formula, case, method, remark, result
complex of RuH3Cl with AlH2Cl formed when RuH2Cl2 and AlH3 exchange ligands in the gas phase, triplet, ωB97M-V//ωB97X-D3(BJ), not checked against measurements, enthalpy relative to the separated reactants at 298 K -183.8 kJ/mol
reaction AlH3(N(CH3)3)* → AlH2(N(CH3)3)* + H* on Al-terminated RuAl(100) precovered with 2.5 (EtCp) per nm², 1.61 nm² cell, harmonic transition-state theory on r2SCAN+rVV10//rev-vdW-DF2, "the same calculation in rev-vdW-DF2 missed its lab check on clean surfaces' barriers; the layer rearranges into a higher form than its reference, and a lower one may exist; the search may have missed a lower arrangement of the layer; any barrier to entering the layer is left out; may be too fast, as any rise to the separated fragments isn't counted", "log10 of the reactive sticking probability at 300 °C, assuming no blocking by the layer -2.0"
third intermediate in the aqueous cleavage of the Si-N bond of Si(NH2)2-NH in the ring Si(NH2)2NH(SiH2NH)3 (a cluster model of silicon nitride) by F⁻, "3 further explicit waters, etchant at 1 mol/L, associative path; at this point: adduct", ωB97M-V/SMD//B3LYP-D4, -, Si(central)–N(leaving) Wiberg index 0.38; IAO-derived charge of the silicon center 1.75 e; net atomic charge of the leaving N from IAO population analysis -0.97 e; Wiberg bond index of the newly formed Si–F bond 0.47
uncovered (110) surface of TiO2 with the rutile structure, "ordered monolayer of the alcohol C10H5F17O (R-OH → RO* + H*, R = 1H,1H,2H,2H-perfluorodecyl, H* on a surface anion)", optB88-vdW on rev-vdW-DF2 geometries, "not checked against measurements; sensitive to the slab's thickness; a small difference, which magnifies errors", grafting energy per additional molecule between grafting densities of 2.09 and 2.61 nm⁻² (negative = favourable) -1.8 eV